Calculated properties

GeF4 [I-43m] (at 2 GPa) was studied in r²SCAN+D3(BJ), where its strong-absorption edge at α = 10 × 10⁴ cm⁻¹ equals 6.556 eV, its reflectance R at λ = 589 nm equals 3.329 %, its refractive index at 589 nm equals 1.446, its extinction coefficient at 589 nm equals 0.000, its refractive index at 193 nm equals 1.734 and its extinction coefficient at 193 nm equals 0.098. Within r2SCAN, Sr$_2$SnCl$_8$ [C2/m, no. 12] is found to have a strong-absorption edge at α = 10 × 10⁴ cm⁻¹ of 4.345 eV, a reflectance R at λ = 589 nm of 9.077 %, a refractive index at 589 nm of 1.862, an extinction coefficient at 589 nm of 0.000, a refractive index at 193 nm of 2.453 and an extinction coefficient at 193 nm of 0.353. molybdenum disulphide [P$\bar{6}$m2, no. 187] (at 2 GPa) was studied in r²SCAN+rVV10, where its strong-absorption edge at α = 10 × 10⁴ cm⁻¹ equals 2.015 eV, its reflectance R at λ = 589 nm equals 41.01 %, its refractive index at 589 nm equals 4.486, its extinction coefficient at 589 nm equals 0.569, its refractive index at 193 nm equals 1.660 and its extinction coefficient at 193 nm equals 2.585. Experimentally, MoS2 (molybdenite, P63/mmc) at ambient pressure has a refractive index of 4.7 (at 589.3 nm). Mg$_2$InSbO$_6$ [R3, no. 146] was studied in LAK, where its strong-absorption edge at α = 10 × 10⁴ cm⁻¹ equals 4.331 eV, its reflectance R at λ = 589 nm equals 9.573 %, its refractive index at 589 nm equals 1.896, its extinction coefficient at 589 nm equals 0.000, its refractive index at 193 nm equals 2.024 and its extinction coefficient at 193 nm equals 0.426. Mg2Ta2O7 [C2/m] was studied in PBEsol, where its strong-absorption edge at α = 10 × 10⁴ cm⁻¹ equals 4.516 eV, its reflectance R at λ = 589 nm equals 11.89 %, its refractive index at 589 nm equals 2.052, its extinction coefficient at 589 nm equals 0.000, its refractive index at 193 nm equals 2.414 and its extinction coefficient at 193 nm equals 0.721. Within HSE06, strontium orthostannate [P4$_2$/ncm, no. 138] (+1% uniaxial strain along [001]) is found to have a strong-absorption edge at α = 10 × 10⁴ cm⁻¹ of 5.660 eV, a reflectance R at λ = 589 nm of 8.678 %, a refractive index at 589 nm of 1.835, an extinction coefficient at 589 nm of 0.000, a refractive index at 193 nm of 2.180 and an extinction coefficient at 193 nm of 0.230. Cd3HgS4 [R3m] (+3% biaxial strain in the (11-20) plane) was studied in PBEsol, where its strong-absorption edge at α = 10 × 10⁴ cm⁻¹ equals 2.159 eV, its reflectance R at λ = 589 nm equals 23.67 %, its refractive index at 589 nm equals 2.816, its extinction coefficient at 589 nm equals 0.442, its refractive index at 193 nm equals 2.011 and its extinction coefficient at 193 nm equals 1.506. Within r²SCAN+D3(BJ), MgAl$_2$SnO$_6$ [P$\bar{3}$m1, no. 164] is found to have a strong-absorption edge at α = 10 × 10⁴ cm⁻¹ of 5.368 eV, a reflectance R at λ = 589 nm of 8.639 %, a refractive index at 589 nm of 1.827, an extinction coefficient at 589 nm of 0.083, a refractive index at 193 nm of 1.979 and an extinction coefficient at 193 nm of 0.287.